First-principles data

With r²SCAN, we obtain for interstitial C near the interface of SiO2 on the polar faces of 4H-SiC (model 3) (0.6 Å into the amorphous SiO2 from interface 2, the C face, (000-1), of 4H-SiC against SiO2, bonded to 1 C + 1 O at charge +2, bonded to 1 C + 1 H + 2 Si at charge -2) (remark: one site in one model; includes a wider rearrangement of the stack; the defect moves or rebonds away from this site; the same calculation in HSE06 missed its lab check) a defect level (0/-1) above E$_V$ of 4H-SiC of 2.26 eV.

Calculations on a C dangling bond (backed by three Si) with added SH near the interface of Al2O3 on 4H-SiC(0001) (1.1 Å from the Al$_2$O$_3$/4H-SiC(000-1) C-face interface (interface 2), on the 4H-SiC side) with HSE06 (remark: one site in one model; the glass itself may hold the carrier; a lower structure may be missing; the passivant doesn't stay bonded at the defect; the defect moves or rebonds away from this site; its depth differs with its charge; this method missed its lab check) yield a defect level (-1/-2) above E$_V$ of 4H-SiC of 2.92 eV.